Computed values

Y2BiS (R-3m) | DFT (r2SCAN) | mass per unit volume: 6.68 g cm⁻³ | decomposition energy (negative if stable): 81 meV/atom | cohesion energy: 4.98 eV/atom | D(EF): 0.42 per eV per atom
BaLaLuTiO6 (Pc, no. 7) | DFT (r2SCAN) | cell volume per atom: 13.7 Å3/atom
iridium bismuth sulfide Ir6Bi5S2 (R-3m, no. 166), (10-14) slab | DFT (r2SCAN) | vacuum work function: 3.88 eV
Pd5TlAs (P4/mmm), (113) surface | DFT (r2SCAN) | vacuum work function: 4.60 eV
cadmium aluminum tin antimonide CdAl2SnSb4 (I-4, no. 82) | DFT (r2SCAN) | calculated Eg: 0.41 eV
Fe2Co7Al2B8 (Immm), (010) surface | DFT (r2SCAN) | surface energy per unit area: 2.17 J/m^2
Ra4Ba2Hf5TiO18 (C2/m, no. 12) | r²SCANh | calculated direct band gap: 4.04 eV | mass per unit volume: 9.20 g cm⁻³ | decomposition energy (negative if stable): 11 meV/atom
BeAl5C2N3 (R3m, no. 160), temperature: 300 | Boltzmann equation in r²SCAN+rVV10 | mean phonon thermal conductivity κph at 300 K calculated using r2SCAN with van der Waals corrections: 41.2 W/(m K) | lowest principal lattice thermal conductivity at 300 K from the phonon Boltzmann equation with r2SCAN force constants: 33.32 W/(m K) | κL anisotropy (max/min) at 300 K from the r²SCAN phonon BTE: 1.36 | mean ratio of phonon line width to phonon frequency at 300 K (DFT-BTE, r2SCAN): 1.00 % | coherence fraction κC/(κP + κC) at 300 K from r2SCAN BTE calculations: 0.73 %
Ca3LaRh4 intermetallic (R-3m, no. 166), gap: HSE06, wavelength: 365, period: 100, width: 30, height: 150 | Meep, on r²SCAN | wire-grid polarizer extinction ratio at 365 nm: 16.9 dB | wire grid polarizer transmission (365 nm): 62 %
CsLiBe2I3BrCl2 (P1, no. 1) | r²SCAN+rVV10 | cell volume per atom: 30.7 Å3/atom
YAu8Sc7S16 (Pm) | r²SCANh, of the electrons alone, at long wavelengths | refractive index n: 2.760 | birefringence δ: 0.377
Tl2CuZnScTe4 (R3m, no. 160), temperature: 600, bands: hse06, carriers: holes, doping: 19 | strained cells' levels (r²SCAN, without spin-orbit coupling) | DP constant for holes: 2.7 eV
magnesium tungsten molybdenum nitride MgWMoN4 (R3m, no. 160), temperature: 300 | DFT (r2SCAN) | r2SCAN-BTE phonon thermal conductivity at 300 K, maximised over all directions: 100.18 W/(m K) | isotropic average of the lattice thermal conductivity tensor at 300 K without isotopic disorder (phonon Boltzmann equation, r2SCAN meta-GGA): 91.54 W/(m K) | four-phonon scattering rate of heat-carrying phonons normalized to their total rate at 300 K (Boltzmann equation, r2SCAN functional): 1.6 % | phonon mean free path at 50% cumulative lattice thermal conductivity at 300 K (BTE, r2SCAN): 129.7 nm | κph,a (300 K, r2SCAN BTE): 100.18 W/(m K) | κL along b at 300 K (r2SCAN, phonon BTE): 100.18 W/(m K)
AlAsO4 (Cmmm, no. 65), temperature: 300 | DFT (r2SCAN) | phonon thermal conductivity along the c axis at 300 K from r2SCAN Boltzmann transport calculations: 68.95 W/(m K)
calcium tin nitride CaSnN2 (R-3m, no. 166), temperature: 300, carriers: electrons, doping: 19 | strained cells' stresses (r²SCAN+rVV10) | longitudinal elastic modulus (AMSET input): 303 GPa
calcium indium oxide CaInO2 (P4/mmm, no. 123) | DFT (r2SCAN) | heat of formation: -2.11 eV/atom